{"formula": "Cu2Ca2PAs", "sg": "P-6m2", "xc": "HSE06", "calculated E_g^dir [eV]": 1.334}
{"formula": "C7H7ClN2O", "sg": "P-1", "xc": "HSE06+D3(BJ)", "calculated E_g^dir [eV]": 3.829}
{"formula": "As2TeO6", "sg": "Cmce", "xc": "revM11", "calculated E_g^dir [eV]": 7.089, "median energy of optical excitations [eV]": 14.13}
{"formula": "Pb4Cd3S3Se4", "sg": "R3m", "xc": "HSE06", "calculated E_g^dir [eV]": 1.224}
{"formula": "Sc2GeCl2", "sg": "R-3m", "case": "on the lattice of Y2GeCl2", "xc": "vdW-DF-C09", "calculated E_g^dir [eV]": 0.906}
{"formula": "guanajuatite (Bi2Se3)", "xc": "r2SCAN0", "calculated E_g^dir [eV]": 2.369, "measured": "Bi2Se3 (R-3m): band gap = 0.3 eV (298 K)"}
{"formula": "C7H3F2N", "sg": "P21/m", "xc": "GW (G0W0@PBE)", "calculated E_g^dir [eV]": 6.084}
{"formula": "C10H6O6", "sg": "C2/c", "xc": "PBEsol+D3(BJ)", "calculated E_g^dir [eV]": 2.385}
{"formula": "RbAuF6", "sg": "R-3m", "xc": "ωB97X", "calculated E_g^dir [eV]": 9.841}
{"formula": "Ga3BP4", "sg": "I-42m", "case": "12 GPa", "xc": "GLLB-SC", "calculated E_g^dir [eV]": 1.728}
{"formula": "KSbF6", "sg": "Fm-3m", "case": "[001] axis strained uniaxially by +1.5%", "xc": "HSE06@PBE", "calculated E_g^dir [eV]": 7.815}
{"formula": "InCd2AgSe4", "sg": "Cm", "case": "same cell size and shape as AgCd2GaSe4", "xc": "HSE06", "calculated E_g^dir [eV]": 0.815}
{"formula": "Mg2SiGeO6", "sg": "P1", "xc": "GLLB-SC", "calculated E_g^dir [eV]": 2.824}
{"formula": "C3H6Se", "sg": "P21/c", "xc": "DD-r2SCANH", "calculated E_g^dir [eV]": 5.960}
{"formula": "AlGa3In4As8", "sg": "P-4m2", "case": "[110] axis strained uniaxially by -3%", "xc": "HSE06", "calculated E_g^dir [eV]": 0.809, "energy relative to the unstrained structure [meV atom⁻¹]": 4.943, "σ_uniaxial (tensile > 0) [GPa]": -1.952}
{"formula": "Pb5Ge3O8", "sg": "Cm", "xc": "GW (G0W0@r2SCAN)", "calculated E_g^dir [eV]": 2.587}